{"formula": "Al2SnOCl6", "sg": "P2_1/c", "xc": "r²SCAN+rVV10", "energy of formation [eV per atom]": -1.9}